Calculated properties

At the r2SCAN meta-GGA level, CrRh2 [P63/mmc, no. 194] shows a mean Bader charge on chromium atoms of 0.75 e and a mean Bader charge on rhodium atoms of -0.38 e. According to r2SCAN meta-GGA, Ag2CuGeS4 [Pmn21] has a Drude plasma energy ħΩ_p of 1.88 eV, an rms band velocity at the Fermi level of 2.08 ×10⁵ m/s, an interconnect figure of merit ρλ of 30.2 ×10⁻¹⁶ Ω m², a minimum unscreened plasma frequency of 1.67 eV, a largest intraband plasma frequency of 2.12 eV and a resistivity–mean free path product along the best axis of 23.7 ×10⁻¹⁶ Ω m². According to r²SCAN+rVV10 shifted to the HSE06 gap, C6H11AlCl2O [P-1, no. 2] has a static index of refraction (electronic only) of 1.61, an ε∞ of 2.58, an index of refraction at 589 nm of 1.62, an optical anisotropy Δn in the long-wavelength limit of 0.018, a double refraction for 589 nm light of 0.020 and an Abbe number of 63. According to r2SCAN meta-GGA, MnFeCo2 [P4/mmm, no. 123] has an unscreened Drude plasma frequency ħω_p of 4.50 eV, a minimum unscreened ħω_p over polarizations of 4.42 eV, a lowest bulk plasmon energy of 7.40 eV, an absorptance averaged over the solar spectrum in the opaque limit of 43 %, a daylight transmittance of a 10 nm film of 19 % and a spectral width of the indefinite-permittivity range of 0.00 eV. According to r²SCAN+rVV10, La6Mg2ON [Fm-3m, no. 225] has a minimum La–N interatomic distance of 2.54 Å, a minimum La–O interatomic distance of 2.59 Å and a minimum La–Mg interatomic distance of 3.63 Å. According to r2SCAN meta-GGA, Zr3Ru2Pt [P4/mmm, no. 123] has a mean Bader charge on zirconium atoms of 1.59 e, a mean Bader charge on ruthenium atoms of -1.56 e and a mean Bader charge on platinum atoms of -1.66 e. According to r²SCAN+SOC, ordered Ba0.25Ca0.75F2 [Pm-3m, no. 221] has an energy separation of the spin-split valence bands of 0.00 meV, a spin-splitting parameter α of the valence band of 0.00 eV Å, a spin-splitting energy ΔE (CB) of 0.00 meV and a conduction-band spin-splitting coefficient α of 0.00 eV Å. At the r²SCAN shifted to the HSE06 gap level, BaEuCu2Se2F2 [P4mm, no. 99] shows a static index of refraction (electronic only) of 2.30, an ε∞ of 5.28, an index of refraction at 589 nm of 2.44, an optical anisotropy Δn in the long-wavelength limit of 0.127, a double refraction for 589 nm light of 0.180 and a threshold energy for direct absorption of 1 per micrometer of 2.46 eV. At the r²SCAN+rVV10 shifted to the HSE06 gap level, Rb3NpSb3Se8 [R-3m] shows a refractive index at 589 nm (E ⊥ c) of 3.54 and a refractive index along the c axis at 589 nm of 2.88. According to r2SCAN meta-GGA, PdPt2Sn4 [R-3m, no. 166] has a reflectivity (450 nm) of 57 %, a reflectivity (550 nm) of 54 %, a reflectivity (633 nm) of 59 % and a reflectivity (650 nm) of 59 %. At the r2SCAN meta-GGA level, CaPd3As [Imma, no. 74] shows a Ca-3d N(EF) per eV per Ca atom of 0.14, a Pd-4d N(EF) per eV per Pd atom of 0.19, an As-4s N(EF) per eV per As atom of 0.036 and an As-4p N(EF) per eV per As atom of 0.37. According to r2SCAN meta-GGA, Rh4Zn3In [R-3m] has a per-atom electron population of the occupied In(5p) states of 2.3 and an occupied In 5p band centre relative to EF of -3.69 eV. At the r²SCAN+U+rVV10 level, Na6Mn3Br14 [P3, no. 143] shows a me* (DOS) of 10 m0, an effective DOS Nc (T = 300 K) of 8.4e+20 per cm³, a gap to the next-higher conduction band in the same spin channel of 0.00 eV, a separation between Ec↑ and Ec↓ of 2.27 eV, a hole eff. mass of 7.3 m0 and a valence band DOS mass of 5.8 m0. At the r2SCAN meta-GGA level, Nb3W2Mo2 [R-3m, no. 166] shows a DOS at the Fermi level (SOC included) of 0.47 per eV per atom. According to r²SCAN shifted to the HSE06 gap, Ag2AuNpO6 [C2/m, no. 12] has a n(589 nm) nearly ⊥ bc of 2.84, a refractive index n along [010] at λ = 589 nm of 3.06 and an index of refraction at 589 nm for light polarized 9° from the c-axis of 3.09. At the r²SCAN shifted to the HSE06 gap level, Rb3Ac2PuO6 [C2/m, no. 12] shows a static index of refraction (electronic only) of 1.89, an ε∞ of 3.56, an index of refraction at 589 nm of 1.96, an optical anisotropy Δn in the long-wavelength limit of 0.097, a double refraction for 589 nm light of 0.132 and a threshold energy for direct absorption of 1 per micrometer of 2.44 eV. At the r2SCAN meta-GGA level, HfTiSnC [P-6m2] shows a product of resistivity and electron mean free path along the least favourable axis of 27.2 ×10⁻¹⁶ Ω m². At the r2SCAN meta-GGA level, MoRh5Pt6 [Immm] shows an unscreened Drude plasma frequency ħω_p of 4.53 eV, a minimum unscreened ħω_p over polarizations of 4.22 eV, a −ε1/ε2 at 633 nm of 0.77, an absorptance averaged over the solar spectrum in the opaque limit of 22 %, a daylight transmittance of a 10 nm film of 11 % and a spectral width of the indefinite-permittivity range of 0.00 eV. According to r²SCAN+rVV10, Cs3DyEr2Te6 [C2/m, no. 12] has a conduction-band effective mass of 0.44 m0. According to r2SCAN meta-GGA, Zr2Mo [Fd-3m] has a per-atom electron population of the occupied Zr(4d) states of 3.0, an occupied Zr 4d band centre relative to EF of -1.61 eV, a per-atom electron population of the occupied Mo(4d) states of 5.4 and an occupied Mo 4d band centre relative to EF of -1.81 eV. According to r2SCAN meta-GGA, Cs2RbF3 [I4/mmm] has an Eg (r2SCAN, no SOC) of 6.06 eV. At the r²SCAN+U level, NaBa4U3O12 [Im-3m, no. 229] shows a volume of 16.9 Å3/atom. According to r2SCAN meta-GGA, AgAu6Al2 [C2/m] has a DOS at EF of 0.28 per eV per atom. According to r²SCAN+rVV10 shifted to the HSE06 gap, Cm2PoS2 [P-3m1] has a theoretical absorption onset relative to the band gap of 0.55 eV, a threshold energy for direct absorption of 10 per micrometer of 3.06 eV, an absorption coefficient at 589 nm from direct transitions of 0.00 per μm and a η_max of an ideal 0.5 μm thick solar cell (direct transitions only) of 4.7 %.